First-principles data

r²SCAN run on Be6Ni5 (101) surface in Immm, #71, NM calculation finished: surface energy σ = 2.42 J/m²
r2SCAN+rVV10 run on AgCuPd2 (104) surface in P4/mmm, #123 finished: surface energy σ = 1.69 J/m²
r2SCAN+rVV10 run on Sn2HfNa6S9 (20-1) surface in C2/m, #12 finished: surface energy σ = 0.59 J/m²
r²SCAN run on CsCl-type PdY (221) surface finished: surface energy σ = 1.20 J/m²
r²SCAN run on BiMg2TaO6 in R3, (11-26) surface finished: surface energy σ = 1.10 J/m²
GGA-PBEsol run on Ca2Cu2Zn in Immm, (211) surface finished: surface energy σ = 0.86 J/m²
LDA run on Rh5La6 (10-10) surface in P-31m, #162 finished: surface energy σ = 1.12 J/m²
r²SCAN run on Co3Sc2Si5 (11-1) surface in C2/c, #15 finished: surface energy σ = 1.77 J/m²
r²SCAN run on PrLiO2 (102) surface in P21/c, #14 finished: surface energy σ = 0.94 J/m²
r2SCAN+rVV10 run on trigonal Te (10-10) surface finished: surface energy σ = 0.23 J/m²
r²SCAN run on AgBi2SbO4(TeO3)2 in P-1, (1-10) surface finished: surface energy σ = 0.40 J/m²
r2SCAN+rVV10 run on LaYSe3 in Pnma, (211) surface finished: surface energy σ = 0.81 J/m²
LDA run on AuAl in Pnma, (101) surface finished: surface energy σ = 1.37 J/m²
r²SCAN run on HfIn2Y6N9 (11-21) surface in P-31m, #162 finished: surface energy σ = 1.27 J/m²
r²SCAN run on SnSc4O (10-1) surface in C2/c, #15 finished: surface energy σ = 1.22 J/m²
r²SCAN run on AuAgPdZr (001) surface in Pmn21, #31 finished: surface energy σ = 1.47 J/m²
r²SCAN run on Sc5Hf2Ta3Os10 in I4/mmm, (118) surface finished: surface energy σ = 2.98 J/m²
r2SCAN+rVV10 run on Tl2Se3 in R-3m, (11-26) surface finished: surface energy σ = 0.33 J/m²
r²SCAN run on NiIr3Si2 in P-4m2, (210) surface, no spin finished: surface energy σ = 2.28 J/m²
r²SCAN run on ordered MnCoNiSn0.5Ge0.5 (010) surface in Pmmm, #47 finished: surface energy σ = 1.70 J/m²
r²SCAN run on SnPt2Sb (10-10) surface in P-6m2, #187 finished: surface energy σ = 0.83 J/m²
r2SCAN+rVV10 run on BiGa4As3 (110) surface in P-43m, #215 finished: surface energy σ = 0.68 J/m²
r²SCAN run on Zr3SbO8 (100) surface in P1, #1 finished: surface energy σ = 0.88 J/m²
r²SCAN run on LiSc5Hf2As8O32 (112) surface in I-42m, #121 finished: surface energy σ = 0.99 J/m²
r²SCAN run on L12 AlCu3 (111) surface finished: surface energy σ = 1.47 J/m²
r2SCAN+rVV10 run on MgBi2Te4 (311) surface in Fd-3m, #227 finished: surface energy σ = 0.42 J/m²
r²SCAN run on BeGeP2 (001) surface in I-42d, #122 finished: surface energy σ = 1.25 J/m²
r2SCAN+rVV10 run on BiPbPt (110) surface in F-43m, #216 finished: surface energy σ = 0.65 J/m²
r2SCAN+U+rVV10 run on FeAs2O4 (210) surface in P42/mbc, #135 finished: surface energy σ = 0.62 J/m²
r²SCAN run on Ga2Os5Ta2 (100) surface in Cmcm, #63 finished: surface energy σ = 2.52 J/m²
r2SCAN+rVV10 run on W3LiSi6 (001) surface in P4/nmm, #129 finished: surface energy σ = 0.52 J/m²
GGA-PBEsol run on Ta3NbSi2 in Cmmm, (110) surface finished: surface energy σ = 2.70 J/m²